Simulation summary

Sn-doped anatase TiO2 (5 Sn replacing Ti per 8 f.u.), single quasi-random supercell, zero stress by r2SCAN+rVV10 (remark: this method missed its lab check; these methods wrongly put other TiO2 phases below rutile) -> energy relative to the rutile phase 168.6 meV per formula unit
α-PbO2-type TiO2 with 2 Ga for Ti and 2 Sb for Ti in 8 formula units, lowest arrangement found, stress-free by HSE06 on r2SCAN+rVV10 geometries (remark: the same calculation in r2SCAN+rVV10 missed its lab check; these methods wrongly put other TiO2 phases below rutile; the α-PbO2-type cell's phonons weren't tested) -> energy relative to the rutile phase 52.2 meV per formula unit
anatase TiO2 with 1 N for O and 1 interstitial H in 16 formula units, lowest arrangement found, stress-free by HSE06 on r2SCAN+rVV10 geometries (remark: the same calculation in r2SCAN+rVV10 missed its lab check; the rutile cell can't hold a distortion that may lower it; these methods wrongly put other TiO2 phases below rutile) -> energy relative to the rutile phase -93.9 meV per formula unit
Hf-doped anatase TiO2 (3 Hf replacing Ti per 8 f.u.), single quasi-random supercell, zero stress by r2SCAN+rVV10 (remark: this method missed its lab check; these methods wrongly put other TiO2 phases below rutile) -> energy relative to the rutile phase 1.2 meV per formula unit
8-formula-unit anatase TiO2 cell containing 1 substitutional La_Ti and 1 interstitial Li_i, most stable arrangement identified, cell fully relaxed at 0 GPa by LDA (remark: the same calculation in r2SCAN+rVV10 missed its lab check; the rutile cell is partly reconstructed; these methods wrongly put other TiO2 phases below rutile) -> energy relative to the rutile phase -57.8 meV per formula unit
16-formula-unit anatase TiO2 cell containing 1 substitutional Ca_Ti and 2 interstitial H_i, most stable arrangement identified, cell fully relaxed at 0 GPa by PBEsol (remark: the same calculation in r2SCAN+rVV10 missed its lab check; the rutile cell can't hold a distortion that may lower it; these methods wrongly put other TiO2 phases below rutile) -> energy relative to the rutile phase -49.9 meV per formula unit
anatase TiO2 with 1 La for Ti and 1 Sb for Ti in 8 formula units, lowest arrangement found, stress-free by r2SCAN+rVV10 (remark: this method missed its lab check; the rutile cell is partly reconstructed; functionals give different forms of the rutile cell; these methods wrongly put other TiO2 phases below rutile) -> energy relative to the rutile phase -9.9 meV per formula unit
anatase phase of TiO2, under stress-free conditions by r2SCAN+rVV10 (remark: this method missed its lab check; these methods wrongly put other TiO2 phases below rutile) -> energy relative to the rutile phase -4.3 meV per formula unit
Y-doped anatase TiO2 with 2 Y substituting for Ti and 1 oxygen vacancy per 24 formula units, most stable arrangement identified, cell fully relaxed at 0 GPa by HSE06 on r2SCAN+rVV10 geometries (remark: the same calculation in r2SCAN+rVV10 missed its lab check; the rutile cell can't hold a distortion that may lower it; these methods wrongly put other TiO2 phases below rutile) -> energy relative to the rutile phase -92.7 meV per formula unit
Te-doped anatase TiO2 (1 Te replacing Ti per 16 f.u.), under stress-free conditions by r2SCAN+rVV10 (remark: this method missed its lab check; these methods wrongly put other TiO2 phases below rutile) -> energy relative to the rutile phase 26.0 meV per formula unit
anatase TiO2:Mg,W (1 Mg and 1 W at Ti sites, 8-formula-unit cell), most stable arrangement identified, cell fully relaxed at 0 GPa by HSE06 on r2SCAN+rVV10 geometries (remark: the same calculation in r2SCAN+rVV10 missed its lab check; these methods wrongly put other TiO2 phases below rutile) -> energy relative to the rutile phase -104.1 meV per formula unit
Sn-doped anatase TiO2 (1 Sn replacing Ti per 16 f.u.), under stress-free conditions by HSE06 on r2SCAN+rVV10 geometries (remark: the same calculation in r2SCAN+rVV10 missed its lab check; these methods wrongly put other TiO2 phases below rutile) -> energy relative to the rutile phase -77.4 meV per formula unit
α-PbO2-type (TiO2)_8 cell with 3 Ti → Zr, single quasi-random supercell, zero stress by LDA (remark: the same calculation in r2SCAN+rVV10 missed its lab check; these methods wrongly put other TiO2 phases below rutile; the α-PbO2-type cell's phonons weren't tested) -> energy relative to the rutile phase -57.3 meV per formula unit
α-PbO2-type TiO2 supercell of 8 formula units with 1 Ti replaced by Sc and another 1 by Ta, most stable arrangement identified, cell fully relaxed at 0 GPa by PBEsol (remark: the same calculation in r2SCAN+rVV10 missed its lab check; these methods wrongly put other TiO2 phases below rutile; the α-PbO2-type cell's phonons weren't tested) -> energy relative to the rutile phase -27.1 meV per formula unit
α-PbO2-type TiO2 with 2 Al for Ti and 1 O vacancy in 8 formula units, one quasi-random cell, stress-free by HSE06 on r2SCAN+rVV10 geometries (remark: the same calculation in r2SCAN+rVV10 missed its lab check; these methods wrongly put other TiO2 phases below rutile; the α-PbO2-type cell's phonons weren't tested) -> energy relative to the rutile phase 25.7 meV per formula unit
brookite TiO2 with 1 Al for Ti and 1 Sb for Ti in 8 formula units, lowest arrangement found, stress-free by PBEsol (remark: the same calculation in r2SCAN+rVV10 missed its lab check; these methods wrongly put other TiO2 phases below rutile; the brookite cell's phonons weren't tested) -> energy relative to the rutile phase 5.3 meV per formula unit
indium- and fluorine-doped TiO2 of the α-PbO2 type (2 In in place of titanium and 2 F in place of oxygen in 8 formula units), most stable arrangement identified, cell fully relaxed at 0 GPa by r2SCAN+rVV10 (remark: this method missed its lab check; these methods wrongly put other TiO2 phases below rutile; the α-PbO2-type cell's phonons weren't tested) -> energy relative to the rutile phase -38.0 meV per formula unit
anatase TiO2:Mg,Sb (1 Mg and 2 Sb at Ti sites, 8-formula-unit cell), most stable arrangement identified, cell fully relaxed at 0 GPa by PBEsol (remark: the same calculation in r2SCAN+rVV10 missed its lab check; these methods wrongly put other TiO2 phases below rutile) -> energy relative to the rutile phase 40.0 meV per formula unit
brookite TiO2 with 2 Hf for Ti in 8 formula units, one quasi-random cell, stress-free by r2SCAN+rVV10 (remark: this method missed its lab check; these methods wrongly put other TiO2 phases below rutile; the brookite cell's phonons weren't tested) -> energy relative to the rutile phase -21.4 meV per formula unit
anatase cell of 8 TiO2 units in which scandium replaces 2 of the titanium atoms and chlorine replaces 2 of the oxygen atoms, most stable arrangement identified, cell fully relaxed at 0 GPa by PBEsol (remark: the same calculation in r2SCAN+rVV10 missed its lab check; these methods wrongly put other TiO2 phases below rutile) -> energy relative to the rutile phase -16.8 meV per formula unit
gallium- and chlorine-doped TiO2 of the α-PbO2 type (2 Ga in place of titanium and 2 Cl in place of oxygen in 8 formula units), most stable arrangement identified, cell fully relaxed at 0 GPa by PBEsol (remark: the same calculation in r2SCAN+rVV10 missed its lab check; the α-PbO2-type cell is partly reconstructed; these methods wrongly put other TiO2 phases below rutile; the α-PbO2-type cell's phonons weren't tested) -> energy relative to the rutile phase 17.5 meV per formula unit
8-formula-unit anatase TiO2 cell containing 2 substitutional Al_Ti and 2 interstitial H_i, most stable arrangement identified, cell fully relaxed at 0 GPa by HSE06 on r2SCAN+rVV10 geometries (remark: the same calculation in r2SCAN+rVV10 missed its lab check; these methods wrongly put other TiO2 phases below rutile) -> energy relative to the rutile phase -36.7 meV per formula unit
baddeleyite-type TiO2 with 2 Zr for Ti in 8 formula units, single quasi-random supercell, zero stress by LDA (remark: not checked against measurements; these methods wrongly put other TiO2 phases below rutile; the baddeleyite-type cell's phonons weren't tested) -> energy relative to the rutile phase -81.0 meV per formula unit
anatase TiO2 with 1 Mg for Ti and 2 F for O in 8 formula units, lowest arrangement found, stress-free by PBEsol (remark: the same calculation in r2SCAN+rVV10 missed its lab check; these methods wrongly put other TiO2 phases below rutile) -> energy relative to the rutile phase -2.7 meV per formula unit